DFT (PBE) run on rubidium tetrafluoroaurate(III) (RbAuF4) (I4/mcm) finished: magnetic moment per atom = 0.00 μB/atom
DFT (r2SCAN) run on NaLaMg2Pb2 (P4/nmm) finished: volume per atom = 29.2 Å³/atom
DD-RSH-CAM with spin-orbit coupling run on CsYSiS4 (P2_12_12_1) finished: computed difference between the lowest direct and fundamental band gaps (E_dir − E_g) in DD-RSH-CAM = 0.03 eV
r2SCAN+U run on BaCoGe2O6 (I4/m) finished: magnetic moment per atom = 0.00 μB/atom
hybrid DFT (HSE06) run on CsPt2In (I-42d) finished: computed E_g^dir = 0.44 eV, computed band gap including spin-orbit coupling = 0.20 eV
DFT (r2SCAN) run on ScCo2As (Fm-3m) finished: highest magnetic moment on any atom = 1.23 μB, magnetisation μ_0M = 0.45 T, modulus of the electron spin polarization P(E_F) = 100 %, energy of the lowest non-ferromagnetic order relative to the ferromagnetic state = 159 meV per magnetic atom
DFT (r2SCAN) run on LaHTe (P-6m2) finished: ρ_calc = 6.41 g cm⁻³, ΔE vs. competing phases = -101 meV per atom, cohesive energy of the solid = 4.33 eV per atom
r2SCAN+rVV10 run on emplectite (BiCuS2) finished: computed E_gap = 0.72 eV [observed: band gap = 1.65 eV (approximate value)]